Relaxed structures from a DFT study of Al on Cd's site at the Cd core of the Frank partial of interstitial type in CdTe (F-43m)

They can include metastable forms and reference structures, such as a clean host or a free molecule. Learned potentials proposed many of the starting structures, and made any amorphous part.

The defect in the dipole's cell (AlCd311Te312, charge +1), relaxed in r2SCAN:
624
Lattice="24.1519 -24.6526 0.0031 23.9229 24.6526 -0.1369 0 0 18.5481" pbc="T T T"
Te 33.534 3.307 -0.054
Cd 35.868 4.983 -0.091
Te 28.033 7.09 -0.069
Cd 22.584 8.014 -0.06
Cd 30.706 8.106 -0.093
Te 22.67 10.867 -0.083
Te 30.756 10.978 -0.114
Cd 25.364 11.794 -0.1
Cd 17.408 12.201 -0.062
Cd 33.283 12.327 -0.126
Te 17.38 15.034 -0.092
Te 27.933 -15.612 -0.034
Cd 30.623 -14.753 -0.025
Te 30.634 -11.936 -0.025
Cd 33.403 -11.327 -0.021
Cd 25.303 -10.847 -0.032
Te 33.364 -8.472 -0.019
Te 17.356 -8.433 -0.015
Cd 12.051 -8.179 0.018
Te 25.333 -8.009 -0.029
Cd 36.14 -7.913 -0.002
Cd 19.927 -7.172 -0.024
Cd 28.036 -7.107 -0.025
Te 12.22 -5.353 0.045
Cd 6.768 -5.116 0.005
Te 36.097 -5.029 0.033
Te 19.956 -4.31 -0.018
Te 28.092 -4.257 -0.018
Cd 30.83 -3.431 -0.007
Cd 22.629 -3.309 -0.017
Te 6.717 -2.295 -0.011
Te 22.604 -0.451 -0.017
Te 30.842 -0.543 0.022
Cd 17.045 0.311 -0.025
Cd 33.56 0.346 -0.005
Cd 25.321 0.462 0.006
Te 17.011 3.328 0.029
Te 25.301 3.315 -0.03
Cd 28.023 4.235 -0.033
Cd 19.738 4.259 -0.02
Te 19.859 7.144 -0.045
Te 11.854 8.564 0.03
Cd 14.693 8.785 -0.013
Te 14.63 11.657 -0.022
Cd 11.825 5.805 0.296
Cd 37.747 1.962 1.43
Cd 40.516 -1.36 1.982
Te 8.084 1.547 1.996
Te 43.125 -2.347 2.099
Cd 13.666 -1.05 2.092
Te 40.484 1.435 2.103
Cd 45.489 2.391 2.111
Cd 39.993 5.766 2.147
Cd 34.578 8.649 2.136
Cd 24.128 23.226 2.134
Te 24.2 -23.256 2.246
Te 40.234 -5.779 2.171
Cd 42.993 -5.157 2.167
Te 16 -4.697 2.232
Cd 8.068 -1.252 2.214
Cd 5.385 2.391 2.159
Te 12.86 4.117 2.237
Te 37.402 4.598 2.248
Te 32.107 7.179 2.216
Cd 26.658 8.018 2.25
Te 26.722 10.868 2.22
Te 34.694 11.498 2.171
Cd 21.367 11.869 2.236
Cd 29.389 11.887 2.206
Te 21.404 14.708 2.204
Te 29.452 14.741 2.186
Cd 24.098 15.598 2.193
Cd 32.039 15.949 2.189
Cd 16.074 16.05 2.221
Te 24.103 18.432 2.163
Cd 26.757 19.41 2.168
Te 21.388 -19.449 2.272
Cd 24.015 -18.424 2.272
Te 16.023 -16.075 2.296
Te 31.927 -15.743 2.282
Te 23.962 -15.601 2.282
Cd 18.612 -14.895 2.293
Cd 26.621 -14.636 2.28
Te 34.685 -12.335 2.324
Te 18.656 -12.068 2.297
Cd 13.296 -11.788 2.306
Te 26.627 -11.808 2.288
Cd 21.268 -10.923 2.289
Cd 29.328 -10.94 2.292
Te 37.419 -9.02 2.314
Te 13.431 -8.948 2.346
Te 21.31 -8.078 2.292
Te 29.345 -8.106 2.297
Cd 15.939 -7.556 2.27
Cd 32.093 -7.381 2.297
Cd 23.98 -7.077 2.295
Te 8.222 -5.874 2.3
Te 32.106 -4.517 2.315
Te 24.026 -4.228 2.294
Cd 18.549 -3.402 2.3
Cd 26.733 -3.31 2.307
Te 2.839 -2.405 2.301
Te 18.492 -0.514 2.302
Te 26.754 -0.456 2.312
Cd 21.191 0.474 2.294
Te 21.157 3.337 2.297
Te 29.436 3.303 2.287
Cd 23.895 4.229 2.29
Cd 32.13 4.282 2.264
Cd 15.647 4.596 2.272
Te 5.061 5.204 2.257
Cd 7.706 6.102 2.27
Te 23.953 7.082 2.261
Te 15.836 7.517 2.291
Cd 18.588 8.23 2.273
Te 18.636 11.091 2.259
Cd 13.337 12.762 2.294
Cd 10.802 -4.621 2.364
Cd 34.889 -3.891 2.392
Te 34.745 -0.959 2.403
Cd 29.484 0.44 2.354
Cd 10.54 9.492 2.379
Te 10.875 -1.783 2.464
Cd 37.032 -0.019 3.819
Te 39.042 -2.025 4.295
Cd 44.399 -1.423 4.428
Te 44.303 1.385 4.447
Cd 11.782 5.484 4.442
Cd 25.525 -22.241 4.511
Cd 38.905 -4.819 4.487
Te 4.017 1.436 4.46
Cd 41.651 2.265 4.542
Cd 8.975 2.357 4.527
Te 41.401 5.064 4.476
Te 35.953 7.934 4.491
Cd 30.724 8.105 4.538
Cd 38.492 9.268 4.478
Te 30.765 10.976 4.521
Cd 25.368 11.797 4.538
Cd 33.308 12.297 4.498
Te 25.424 14.641 4.51
Te 17.358 15.021 4.546
Cd 28.087 15.635 4.503
Cd 20.109 15.701 4.522
Te 20.125 18.524 4.488
Te 28.106 18.476 4.475
Cd 22.811 19.406 4.484
Te 22.868 22.237 4.45
Te 25.311 -19.417 4.577
Cd 20.086 -18.52 4.6
Cd 27.949 -18.44 4.577
Te 20.012 -15.713 4.608
Te 27.929 -15.62 4.591
Cd 30.613 -14.755 4.582
Cd 22.642 -14.649 4.603
Te 14.697 -12.549 4.627
Te 30.63 -11.936 4.609
Te 22.635 -11.82 4.61
Cd 33.39 -11.296 4.641
Cd 17.244 -11.238 4.603
Cd 25.306 -10.844 4.611
Te 9.508 -9.512 4.641
Te 33.356 -8.452 4.628
Te 17.335 -8.393 4.592
Te 25.341 -8.005 4.615
Cd 36.136 -7.921 4.646
Cd 19.924 -7.178 4.608
Cd 28.044 -7.1 4.622
Cd 6.797 -5.082 4.596
Te 19.965 -4.317 4.599
Te 28.103 -4.25 4.629
Cd 14.687 -3.956 4.627
Cd 30.844 -3.421 4.64
Cd 22.636 -3.305 4.606
Te 6.838 -2.252 4.557
Cd 4.157 -1.383 4.588
Te 22.617 -0.449 4.602
Cd 17.096 0.41 4.629
Cd 25.334 0.464 4.618
Te 25.311 3.317 4.607
Te 33.552 3.33 4.588
Te 16.965 3.368 4.592
Cd 28.033 4.237 4.605
Cd 19.72 4.258 4.606
Cd 35.844 5.096 4.595
Te 8.976 5.163 4.593
Te 19.857 7.143 4.593
Te 28.046 7.093 4.564
Cd 22.583 8.014 4.581
Te 11.838 8.328 4.631
Cd 14.645 8.752 4.593
Te 22.674 10.868 4.553
Te 14.593 11.62 4.609
Cd 17.371 12.183 4.571
Cd 12.036 -8.153 4.67
Te 12.14 -5.316 4.747
Te 36.084 -5.036 4.714
Te 14.585 -1.096 4.68
Te 30.859 -0.532 4.691
Cd 33.582 0.374 4.73
Te 11.717 1.754 4.933
Cd 11.561 -1.106 5.088
Cd 37.712 1.983 5.463
Cd 40.47 -1.358 6.623
Te 43.084 -2.343 6.731
Cd 45.614 2.39 6.717
Cd 24.168 23.236 6.741
Te 40.209 -5.771 6.83
Cd 42.968 -5.156 6.801
Te 7.677 1.39 6.792
Te 40.249 1.414 6.815
Cd 39.902 5.757 6.751
Cd 34.558 8.673 6.83
Te 34.688 11.512 6.831
Cd 29.391 11.886 6.837
Te 21.406 14.703 6.839
Te 29.446 14.739 6.824
Cd 24.1 15.596 6.827
Cd 32.029 15.953 6.814
Te 24.123 18.432 6.795
Cd 26.782 19.411 6.792
Te 24.319 -23.243 6.866
Te 21.421 -19.454 6.902
Te 29.212 -19.405 6.907
Cd 24.04 -18.417 6.895
Te 15.998 -16.083 6.94
Te 31.908 -15.708 6.913
Te 23.984 -15.594 6.913
Cd 18.589 -14.898 6.912
Cd 26.645 -14.629 6.915
Te 34.69 -12.386 6.934
Te 18.637 -12.066 6.924
Te 26.647 -11.799 6.924
Cd 21.253 -10.927 6.925
Cd 29.347 -10.916 6.929
Te 37.419 -9.042 6.948
Te 21.297 -8.081 6.929
Te 29.388 -8.076 6.936
Cd 15.968 -7.616 6.944
Cd 32.137 -7.307 6.947
Cd 23.966 -7.078 6.927
Te 8.163 -5.869 6.943
Te 16.087 -4.765 6.93
Te 24.007 -4.229 6.931
Cd 18.598 -3.386 6.919
Cd 26.714 -3.314 6.939
Te 2.88 -2.401 6.893
Cd 8.08 -1.424 6.945
Te 18.539 -0.506 6.923
Te 26.719 -0.46 6.949
Cd 21.226 0.481 6.92
Cd 5.071 2.437 6.866
Te 21.151 3.343 6.924
Te 29.438 3.304 6.927
Cd 23.89 4.231 6.92
Cd 32.139 4.279 6.907
Te 37.39 4.422 6.852
Cd 7.719 6.153 6.898
Te 23.96 7.083 6.896
Te 32.102 7.179 6.863
Te 15.808 7.503 6.926
Cd 26.664 8.019 6.88
Cd 18.58 8.224 6.909
Cd 10.54 9.422 6.922
Te 26.724 10.868 6.857
Te 18.628 11.083 6.887
Cd 21.363 11.862 6.869
Cd 13.335 12.745 6.935
Cd 16.071 16.058 6.864
Cd 13.302 -11.804 6.958
Te 13.443 -8.967 6.971
Te 32.193 -4.433 6.956
Cd 34.965 -3.677 7.034
Cd 29.437 0.44 6.981
Cd 15.907 4.549 6.981
Cd 10.694 -4.543 7.075
Te 35.093 -0.725 7.073
Te 12.978 4.728 7.097
Te 10.751 -1.775 7.598
Te 12.019 2.143 7.638
Te 14.533 -0.919 8.819
Cd 9.22 2.521 8.794
Te 39.092 -1.993 9.014
Cd 44.417 -1.437 9.025
Te 44.325 1.377 9.013
Cd 41.705 2.333 9.04
Te 41.403 5.103 9.064
Te 35.981 7.849 9.122
Cd 38.498 9.234 9.147
Cd 33.289 12.32 9.144
Cd 28.076 15.624 9.142
Te 20.137 18.54 9.112
Te 28.076 18.463 9.126
Cd 22.826 19.414 9.106
Te 22.895 22.247 9.06
Cd 25.46 -22.231 9.241
Te 25.305 -19.408 9.219
Cd 20.098 -18.498 9.199
Cd 27.944 -18.43 9.227
Te 20.011 -15.696 9.227
Te 27.933 -15.613 9.239
Cd 30.623 -14.755 9.248
Cd 22.648 -14.65 9.225
Te 30.633 -11.938 9.249
Te 22.634 -11.823 9.239
Cd 25.304 -10.846 9.238
Te 25.333 -8.008 9.243
Cd 28.036 -7.107 9.246
Cd 38.918 -4.791 9.173
Cd 14.659 -3.765 9.155
Cd 4.059 -1.398 9.248
Cd 37.085 0.072 9.157
Cd 17.046 0.311 9.249
Te 3.937 1.423 9.223
Te 25.302 3.316 9.241
Te 33.543 3.305 9.238
Cd 28.024 4.235 9.238
Cd 35.878 4.977 9.204
Te 9.057 5.261 9.208
Te 19.858 7.145 9.227
Te 28.036 7.091 9.202
Cd 22.583 8.015 9.212
Cd 30.709 8.106 9.175
Te 22.669 10.868 9.19
Te 30.758 10.978 9.158
Te 14.63 11.655 9.248
Cd 25.364 11.795 9.174
Cd 17.408 12.199 9.21
Te 25.412 14.639 9.153
Te 17.38 15.032 9.176
Cd 20.128 15.717 9.157
Te 14.693 -12.574 9.286
Cd 17.246 -11.276 9.257
Cd 33.401 -11.332 9.251
Te 9.503 -9.496 9.27
Te 33.362 -8.477 9.253
Te 17.355 -8.429 9.263
Cd 12.052 -8.181 9.29
Cd 36.138 -7.926 9.265
Cd 19.927 -7.17 9.251
Te 12.221 -5.355 9.318
Cd 6.769 -5.116 9.277
Te 36.094 -5.041 9.302
Te 19.955 -4.309 9.256
Te 28.091 -4.258 9.254
Cd 30.829 -3.43 9.262
Cd 22.629 -3.308 9.254
Te 6.716 -2.295 9.264
Te 22.603 -0.45 9.253
Te 30.835 -0.543 9.295
Cd 33.554 0.34 9.276
Cd 25.32 0.463 9.267
Te 17.011 3.328 9.303
Cd 19.738 4.26 9.253
Te 11.854 8.563 9.303
Cd 14.692 8.783 9.259
Cd 11.824 5.804 9.568
Cd 37.727 1.901 11.047
Cd 40.553 -1.382 11.328
Te 8.09 1.548 11.272
Cd 45.498 2.413 11.333
Cd 43.004 -5.164 11.445
Te 43.159 -2.347 11.372
Cd 13.669 -1.047 11.367
Cd 5.393 2.393 11.436
Cd 40.026 5.745 11.415
Cd 34.561 8.656 11.423
Te 24.099 18.446 11.444
Cd 26.758 19.412 11.442
Cd 24.122 23.222 11.401
Te 24.19 -23.256 11.538
Te 21.409 -19.437 11.519
Cd 24.044 -18.416 11.536
Cd 15.938 -7.554 11.548
Te 40.25 -5.801 11.462
Te 15.999 -4.696 11.508
Cd 8.069 -1.251 11.488
Te 40.603 1.459 11.525
Te 12.86 4.118 11.511
Cd 32.126 4.286 11.541
Cd 15.647 4.597 11.546
Te 5.06 5.205 11.529
Cd 7.706 6.101 11.542
Te 23.952 7.081 11.534
Te 32.096 7.182 11.494
Cd 26.656 8.018 11.519
Cd 18.589 8.229 11.547
Te 26.721 10.868 11.493
Te 18.637 11.09 11.531
Te 34.688 11.503 11.453
Cd 21.368 11.869 11.51
Cd 29.387 11.888 11.476
Te 21.406 14.709 11.479
Te 29.452 14.742 11.459
Cd 24.097 15.609 11.471
Cd 16.08 16.027 11.499
Cd 32.039 15.951 11.457
Te 16.039 -16.103 11.603
Te 31.927 -15.744 11.556
Te 23.96 -15.598 11.552
Cd 18.622 -14.902 11.556
Cd 26.621 -14.638 11.553
Te 34.684 -12.339 11.596
Te 18.657 -12.077 11.573
Cd 13.285 -11.775 11.594
Te 26.62 -11.812 11.562
Cd 29.321 -10.951 11.566
Cd 21.269 -10.928 11.561
Te 37.422 -9.029 11.583
Te 13.426 -8.938 11.627
Te 21.307 -8.084 11.566
Te 29.33 -8.119 11.571
Cd 32.079 -7.409 11.572
Cd 23.976 -7.082 11.567
Te 8.223 -5.872 11.573
Cd 10.802 -4.618 11.634
Te 32.076 -4.546 11.587
Te 24.02 -4.233 11.567
Cd 18.55 -3.402 11.574
Cd 26.725 -3.315 11.577
Te 2.833 -2.402 11.578
Te 18.492 -0.515 11.576
Te 26.735 -0.461 11.581
Cd 29.457 0.441 11.614
Cd 21.192 0.474 11.566
Te 21.156 3.336 11.571
Te 29.432 3.304 11.56
Cd 23.894 4.228 11.562
Te 37.425 4.617 11.552
Te 15.836 7.518 11.564
Cd 13.338 12.754 11.566
Cd 34.859 -3.956 11.66
Te 10.876 -1.779 11.736
Te 34.626 -1.023 11.697
Cd 10.54 9.488 11.652
Cd 36.938 -0.148 13.054
Te 39.006 -2.051 13.578
Cd 44.362 -1.407 13.717
Te 4.017 1.44 13.735
Te 44.24 1.463 13.717
Al 41.749 2.293 13.718
Te 41.471 4.923 13.744
Cd 11.782 5.484 13.717
Te 28.107 18.479 13.749
Te 22.843 22.278 13.73
Cd 25.531 -22.231 13.789
Cd 38.895 -4.857 13.762
Te 6.836 -2.25 13.831
Cd 8.982 2.359 13.802
Te 28.037 7.09 13.837
Te 35.94 7.94 13.781
Cd 30.71 8.11 13.811
Cd 38.48 9.267 13.76
Te 22.674 10.868 13.827
Te 30.756 10.979 13.795
Cd 25.368 11.799 13.812
Cd 17.374 12.174 13.847
Cd 33.294 12.309 13.772
Te 25.424 14.644 13.784
Te 17.365 15.013 13.826
Cd 28.089 15.637 13.776
Cd 20.114 15.698 13.799
Te 20.132 18.524 13.766
Cd 22.807 19.438 13.759
Te 25.313 -19.41 13.853
Cd 20.159 -18.539 13.868
Cd 27.955 -18.439 13.852
Te 20.002 -15.743 13.88
Te 27.926 -15.621 13.865
Cd 30.612 -14.761 13.857
Cd 22.635 -14.666 13.877
Te 14.694 -12.556 13.905
Te 30.626 -11.943 13.884
Te 22.626 -11.836 13.884
Cd 33.387 -11.309 13.916
Cd 17.245 -11.246 13.88
Cd 25.296 -10.855 13.885
Te 9.502 -9.502 13.915
Te 33.351 -8.467 13.902
Te 17.334 -8.401 13.868
Cd 12.028 -8.14 13.946
Te 25.329 -8.015 13.889
Cd 36.134 -7.953 13.918
Cd 19.923 -7.184 13.883
Cd 28.032 -7.111 13.896
Cd 6.799 -5.081 13.868
Te 19.963 -4.323 13.874
Te 28.085 -4.261 13.902
Cd 14.687 -3.953 13.902
Cd 30.826 -3.435 13.911
Cd 22.633 -3.31 13.881
Cd 4.156 -1.381 13.862
Te 22.612 -0.453 13.876
Cd 17.098 0.411 13.903
Cd 25.327 0.461 13.893
Te 25.304 3.314 13.881
Te 33.555 3.336 13.86
Te 16.965 3.368 13.866
Cd 28.024 4.234 13.876
Cd 19.72 4.258 13.88
Cd 35.858 5.112 13.9
Te 8.976 5.165 13.867
Te 19.857 7.143 13.867
Cd 22.584 8.014 13.854
Te 11.839 8.328 13.906
Cd 14.646 8.751 13.867
Te 14.594 11.62 13.885
Te 12.136 -5.305 14.022
Te 36.077 -5.07 13.981
Te 14.586 -1.093 13.954
Te 30.795 -0.545 13.963
Cd 33.49 0.386 13.984
Te 11.723 1.757 14.209
Cd 11.561 -1.104 14.361
Cd 37.765 1.988 14.507
Te 40.43 1.475 15.815
Cd 40.465 -1.356 15.877
Te 43.077 -2.331 16.02
Cd 45.6 2.42 16.046
Cd 39.899 5.677 16.034
Cd 24.165 23.238 16.028
Te 24.291 -23.238 16.124
Te 40.22 -5.78 16.097
Cd 42.974 -5.152 16.072
Te 7.682 1.391 16.064
Cd 5.079 2.441 16.138
Te 37.411 4.311 16.116
Te 32.087 7.181 16.134
Cd 34.529 8.692 16.107
Te 26.722 10.867 16.13
Te 34.676 11.526 16.103
Cd 21.365 11.862 16.144
Cd 29.388 11.887 16.114
Te 21.409 14.703 16.116
Te 29.445 14.74 16.098
Cd 24.102 15.605 16.098
Cd 16.074 16.047 16.141
Cd 32.026 15.957 16.09
Te 24.121 18.443 16.063
Cd 26.783 19.414 16.067
Te 21.433 -19.434 16.203
Te 29.211 -19.403 16.185
Cd 24.063 -18.409 16.181
Te 16.015 -16.157 16.179
Te 31.909 -15.708 16.188
Te 23.98 -15.591 16.191
Cd 18.591 -14.923 16.195
Cd 26.644 -14.631 16.191
Te 34.691 -12.387 16.21
Te 18.636 -12.089 16.195
Cd 13.291 -11.792 16.226
Te 26.64 -11.802 16.2
Cd 21.249 -10.939 16.201
Cd 29.341 -10.925 16.203
Te 13.438 -8.959 16.242
Te 37.421 -9.043 16.229
Te 21.293 -8.091 16.204
Te 29.375 -8.087 16.209
Cd 15.967 -7.616 16.216
Cd 32.123 -7.328 16.22
Cd 23.961 -7.084 16.204
Te 8.163 -5.865 16.217
Te 16.087 -4.765 16.204
Te 32.165 -4.456 16.227
Te 24.002 -4.235 16.207
Cd 18.598 -3.387 16.194
Cd 26.708 -3.319 16.217
Te 2.876 -2.396 16.165
Cd 8.081 -1.423 16.218
Te 18.539 -0.507 16.198
Te 26.705 -0.465 16.229
Cd 21.226 0.479 16.197
Te 21.15 3.341 16.199
Te 29.428 3.303 16.199
Cd 23.888 4.229 16.196
Cd 32.125 4.281 16.172
Cd 7.721 6.153 16.174
Te 23.957 7.081 16.171
Te 15.809 7.505 16.201
Cd 26.661 8.018 16.156
Cd 18.582 8.223 16.184
Cd 10.54 9.421 16.197
Te 18.63 11.082 16.165
Cd 13.336 12.744 16.212
Cd 34.937 -3.734 16.295
Te 34.995 -0.782 16.263
Cd 29.417 0.44 16.271
Cd 15.907 4.55 16.256
Cd 10.693 -4.538 16.352
Te 12.979 4.73 16.373
Te 10.752 -1.77 16.872
Te 12.021 2.145 16.915
Te 14.532 -0.919 18.094
Cd 9.221 2.521 18.07
Te 39.031 -1.957 18.211
Cd 36.964 0.094 18.232
Cd 44.417 -1.44 18.333
Te 44.319 1.374 18.304
Cd 41.689 2.31 18.284
Te 41.395 5.086 18.346
Te 22.895 22.246 18.341
Cd 38.921 -4.76 18.413
Cd 14.659 -3.765 18.429
Te 35.983 7.847 18.365
Cd 38.507 9.225 18.372
Te 25.413 14.638 18.421
Cd 28.077 15.624 18.417
Cd 20.129 15.72 18.43
Te 20.136 18.542 18.385
Te 28.076 18.463 18.399
Cd 22.827 19.413 18.382
Cd 25.456 -22.231 18.499
Te 25.304 -19.408 18.506
Cd 20.086 -18.503 18.509
Cd 27.943 -18.429 18.507
Te 20.007 -15.701 18.513
Cd 22.644 -14.653 18.51
Te 14.695 -12.583 18.535
Te 22.633 -11.825 18.516
Cd 17.247 -11.279 18.525
Te 9.5 -9.491 18.546
Cd 4.061 -1.397 18.522
Te 3.934 1.424 18.487
Te 9.058 5.261 18.484
